{"formula": "RbTlY2S4", "sg": "P-6m2", "xc": "r2SCAN+rVV10", "electron mass m* in the basal (ab) plane [m0]": 0.59}
{"formula": "BeBr₃Rb", "sg": "C2/m, monoclinic", "xc": "r2SCAN+rVV10 shifted to the HSE06 gap", "n (λ = 589 nm, E at 44° to c)": 1.75, "refractive index at 589 nm for light polarized at 46° to a": 1.78, "refractive index n along [010] at λ = 589 nm": 1.78}
{"formula": "Au₄Pd₃Ti₂", "sg": "C2/m, monoclinic", "xc": "r2SCAN meta-GGA", "wavelength of the dip in reflectivity [nm]": 690, "reflectance at the dip minimum [%]": 53}
{"formula": "ordered Ba₀.₅Ca₀.₅ZnGa", "sg": "P3̄m1, trigonal", "xc": "r2SCAN meta-GGA", "electric field gradient (EFG) V_zz at barium nuclei [×10²¹ V/m²]": -6.17, "electric field gradient asymmetry η at the barium nucleus": 0.00, "magnitude of the Ba quadrupole coupling constant [MHz]": 35.2, "highest nuclear quadrupole resonance frequency of barium [MHz]": 17.6, "electric field gradient (EFG) V_zz at calcium nuclei [×10²¹ V/m²]": 1.26, "electric field gradient asymmetry η at the calcium nucleus": 0.00}